DFT results

At the PBE level, ScGa2AlO6 [Cm] (at 5 GPa) shows a distance from Ga to its farthest first-shell neighbor of 1.986 angstrom and a relative volume variation of -3.471 %.
At the PBE level, O6Pb2SnZr [No. 123] shows a mass per unit volume of 8.323 g cm⁻³, a mean nearest-neighbor separation of 2.237 angstrom, a unit-cell parameter a of 4.172 angstrom, a length of lattice vector c of 8.257 angstrom and an average distance from the Zr site to its 6 nearest neighbors of 2.087 angstrom.
At the PBE0 level, AlBiO6Sc2 [No. 146] shows a calculated minimum vertical band gap of 4.391 eV.
According to r2SCAN, cristobalite-type boron phosphate has a calculated bandgap of 8.26 eV.
According to r2SCAN, a 2D sheet of HO3PSn (+2.25% in-plane uniaxial strain perpendicular to the shortest lattice vector) has an ionization potential (IP) of 6.40 eV.
According to MS2, Cl4CuGa [No. 65] (at a pressure of 6 GPa) (remark: doubtful) has a mh* (harmonic average over directions) of 2.158 m_0.
According to r2SCAN, chalcostibite-type copper antimony diselenide ((001) in-plane biaxial strain of +3%, no out-of-plane cell relaxation) has a calculated bandgap of 0.53 eV. In the lab, unstrained CuSbSe2 (Pnma) shows an optical gap of 1.05 eV.
According to PBE, HfNbO4 [No. 7] has a formation energy from the elements of -3.00 eV atom⁻¹.
At the PBEsol level, manganese gallium nitride [No. 221] shows a formation energy from the elements of -0.43 eV atom⁻¹.
According to SevenNet-0 (machine-learned potential), LiIrGa2 [Fm-3m] (-3% biaxial strain in the (001) plane) has a ΔE vs. the undeformed cell of -1.289 meV per atom and a mean biaxial stress (tension positive) of 0.482 GPa.
At the SevenNet-l3i5 (machine-learned potential) level, AlAs3In2 [No. 156] shows a formation energy from the elements of -0.30 eV atom⁻¹.
At the WC level, Al2FeLa3O9 [No. 123] shows a DOS within ~0.4 eV of EF of 0.184 states/eV per atom and a spin polarization P close to the Fermi level of -57.91 %.
At the optB88-vdW level, Se2TaTe2W [No. 156] shows a DOS within ~0.2 eV of EF of 0.524 states/eV per atom.
According to MACE-MPA-0 (machine-learned potential), benitoite-type barium zirconium silicate has a formation energy from the elements of -3.19 eV atom⁻¹.
At the SCAN level, K3O8Ta [No. 121] ((001) in-plane biaxial strain of +1.6%, no out-of-plane cell relaxation) shows an electron band mass of 1.48 m_0.
At the PBE+D3(BJ) level, HgS2Sc2Te2 [No. 160] shows a volume per atom of 28.2 Å3/atom.
At the r2SCAN level, GeS2Zn [No. 99] (cell parameters taken from ZnSnS2) (remark: doubtful) shows a DOS within ~0.2 eV of EF of 0.087 states/eV per atom.
According to PBEsol, Co2Ni3Si10 [No. 166] ((0001)-plane biaxial strain: +1.6%) has a volume per atom of 13.0 Å3/atom.
According to LDA, In2STe [No. 38] has a calculated bandgap of 0.00 eV.
According to HSE06@PBE, GeS2Se2Si [No. 5] (+0.5% [001] uniaxial strain) has a calculated minimum vertical band gap of 2.670 eV.
At the RPBE level, Cu2ZnO4 [I41/a] (remark: doubtful: so small a gap may close between the k-points) shows a calculated bandgap of 0.07 eV.
At the r2SCAN level, HfSi4Ti3 [No. 6] (+0.75% shear deformation between [100] and [010]) shows a DOS within ~0.4 eV of EF of 0.350 states/eV per atom, a ΔE vs. the undeformed cell of 0.410 meV per atom and a tangential stress of 1.143 GPa.
At the PET-MAD-S 1.6 (machine-learned potential) level, Au5Pd3Sn8 [No. 164] ((0001)-plane biaxial strain: +0.75%) shows a volume per atom of 22.0 Å3/atom.
According to r2SCAN, Fe2PtPd [Pmm2] has a DOS within ~0.4 eV of EF of 0.632 states/eV per atom, a spin polarization P close to the Fermi level of -54.18 % and a maximum atom-resolved spin moment of 3.265 μB.